DFT results

- NbVCl<sub>6</sub> in I4/mmm: DFT (PBEsol) (remark: not the ground state) density of states within about 0.4 eV of the Fermi level 0.609 states/eV per atom, highest zone-centre vibration of the computed cell 371.4 cm⁻¹
- YHfRuIr in I4/mmm: OFR2 density of states within about 0.4 eV of the Fermi level 0.392 states/eV per atom
- HfZr<sub>5</sub>Al<sub>3</sub>N<sub>3</sub> in Cm: HSEsol density of states within about 0.4 eV of the Fermi level 0.308 states/eV per atom
- Pt<sub>3</sub>STe<sub>5</sub> in R3: rVV10 density of states within about 0.4 eV of the Fermi level 0.399 states/eV per atom, shear modulus (Hill average) 27.81 GPa, Young's modulus (Hill average) 70.83 GPa, elastic constant C11 138.7 GPa, elastic constant C12 47.67 GPa, elastic constant C13 33.30 GPa